Simulation summary

formula, system, functional, remark, result
amorphous InGaZnO4 of low density (5.24 g/cm³), "O atom (neighbours Ga at 1.91 Å (which has 3 O), Zn at 1.93 Å (4 O), Zn at 2.02 Å (3 O), Zn at 2.09 Å (4 O); 2.68 Å from the defect) at an O vacancy holding one H (charge -1; as H on metal; the missing O was bonded to 1 In, 1 Ga and 1 Zn; nearest metals In at 1.5 Å, Ga at 1.7 Å, Zn at 1.9 Å, Zn at 3.4 Å and Zn at 3.4 Å)", r2SCAN ΔSCF, "not checked against measurements; a learned potential made the glass; metals trap two of the electrons, and in HSE06 such forms are almost never as stable as charge +1; without the cell's charged background, about 0.2 eV higher per unit of positive charge", O 1s BE shift vs. mean O BE of the defect-free film 0.05 eV
"hydroxylated α-cristobalite SiO2(101) (single silanols, 4.9 OH/nm²)", "band of the symmetric Ga-C stretch of CH3 bonded to Ga (mixed with the motion of the slab's own bonds; 2 modes per cell) at the reacting site after the step O-H* + GaMe3 → O-GaMe2* + CH4, computational cell 1.6 nm² in area", r2SCAN+rVV10, "such values missed their lab check in r2SCAN+rVV10; the product may have lower forms; less sure, as it couples to atoms that were held", intensity-weighted mean harmonic frequency 552 cm⁻¹; ω_harm (D in place of H) 514 cm⁻¹